First-principles data

ordered ScIn₀.₅Al₀.₅ (space group Fm3̄m) was studied in the RPA on the bulk modulus (on r²SCAN's orbitals), where its RPA bulk modulus equals 76.8 GPa.